Calculated properties

PET-OMat-S (machine-learned potential) gives In8Bi3P5 (I-4m2) a formation energy from the elements of -0.1 eV atom⁻¹. HSE06 gives CoInO4 (No. 14) (in the unit cell of IrInO4) a magnetization M of 0.3 μ_B/atom. PBEsol predicts that Ag2SrGeCl6 (No. 146) has an ε(0) of 15. PBEsol gives CsLi2As (No. 59) a bulk elastic modulus of 20 GPa. r²SCAN+rVV10 predicts that ordered Sc0.875Ga0.125N (No. 65) has a direction-averaged hole mass mh (harmonic mean) of 0.370 mₑ. PBEsol predicts that MnNiO2 (No. 65) has a magnetization M of 1.1 μ_B/atom. PBEsol gives stannite Cu2HgGeTe4 (I-42m) (on the lattice of Cu2HgSnTe4) (remark: without LO-TO splitting) a maximum zone-center phonon frequency (no LO-TO splitting) of 203 cm⁻¹. PBEsol+DMFT gives infinite-layer SrCuO2 (P4/mmm) (+1.2% uniaxial strain along [110]) a largest paramagnetic-state d-shell local moment at long times of 0.146 μ_B, a max. d-shell μ_inst of 0.743 μ_B and a quasiparticle mass enhancement factor m*/mb of 1.530.